Lu2(SO4)3 [R-3c] by r2SCAN shifted to the HSE06 gap -> refractive index at long wavelengths 1.55, electronic permittivity 2.40, refractive index at 589 nm 1.56, birefringence at long wavelengths 0.003, birefringence at 589 nm 0.003, Abbe number 69
RbSc(CO3)2 [C2/c] by r2SCAN shifted to the HSE06 gap -> refractive index at long wavelengths 1.65, electronic permittivity 2.72, refractive index at 589 nm 1.67, birefringence at long wavelengths 0.135, birefringence at 589 nm 0.142, Abbe number 50
C14H19IN2 [P-1] by r2SCAN+rVV10 shifted to the HSE06 gap -> refractive index at long wavelengths 1.75, electronic permittivity 3.06, refractive index at 589 nm 1.79, birefringence at long wavelengths 0.137, birefringence at 589 nm 0.151, Abbe number 28
Li5Mn2Fe3O10 [P-1] by r2SCAN+U shifted to the HSE06 gap -> refractive index at long wavelengths 2.13, electronic permittivity 4.52, refractive index at 589 nm 2.23, birefringence at long wavelengths 0.121, birefringence at 589 nm 0.138, onset of direct absorption at 1 per μm 2.77 eV
CsRbPtS2 [Imm2] by r2SCAN+rVV10 shifted to the HSE06 gap -> refractive index at long wavelengths 2.29, electronic permittivity 5.23, refractive index at 589 nm 2.43, birefringence at long wavelengths 0.525, birefringence at 589 nm 0.675, onset of direct absorption at 1 per μm 2.95 eV
Al(H2PO2)3 [C2/c] by r2SCAN shifted to the HSE06 gap -> refractive index at long wavelengths 1.59, electronic permittivity 2.52, refractive index at 589 nm 1.60, birefringence at long wavelengths 0.023, birefringence at 589 nm 0.024, Abbe number 63
Rb2TcCl2F4 [C2/m] by r2SCAN shifted to the HSE06 gap -> refractive index at long wavelengths 1.63, electronic permittivity 2.66, refractive index at 589 nm 1.65, birefringence at long wavelengths 0.158, birefringence at 589 nm 0.177, Abbe number 39
Ho2GeI2 [R-3m] by r2SCAN+rVV10 shifted to the HSE06 gap -> refractive index at long wavelengths 3.36, electronic permittivity 11.3, refractive index at 589 nm 2.86, birefringence at long wavelengths 0.826, birefringence at 589 nm 0.467, onset of direct absorption at 1 per μm 0.95 eV
NaMn2CrCl8 [P2/m] by r2SCAN+U shifted to the HSE06 gap -> refractive index at long wavelengths 1.91, electronic permittivity 3.66, refractive index at 589 nm 2.01, birefringence at long wavelengths 0.033, birefringence at 589 nm 0.073, onset of direct absorption at 1 per μm 2.78 eV
C16H10ClCuN5O [P-1] by r2SCAN+rVV10 shifted to the HSE06 gap -> refractive index at long wavelengths 2.02, electronic permittivity 4.10, refractive index at 589 nm 2.20, birefringence at long wavelengths 0.669, birefringence at 589 nm 0.927, onset of direct absorption at 1 per μm 2.56 eV
BaAgP [P6_3/mmc] by r2SCAN+rVV10 shifted to the HSE06 gap -> refractive index at long wavelengths 3.20, electronic permittivity 10.2, refractive index at 589 nm 4.07, birefringence at long wavelengths 0.505, birefringence at 589 nm 0.897, onset of direct absorption at 1 per μm 1.22 eV
Rb3AgS2 [R-3c] by r2SCAN+rVV10 shifted to the HSE06 gap -> refractive index at long wavelengths 1.87, electronic permittivity 3.50, refractive index at 589 nm 1.95, birefringence at long wavelengths 0.186, birefringence at 589 nm 0.220, Abbe number 15